Ni₂SbTe₂ (#194) by r2SCAN -> D_calc 7.55 g cm⁻³, signed distance to the hull of all other phases (positive above) -36 meV atom⁻¹, cohesive energy Ec 3.55 eV/atom, DOS(EF) 0.44 per eV per atom
tetragonal rubidium hexabromotellurate(IV) by r2SCAN+rVV10 -> volume 34.1 Å³ per atom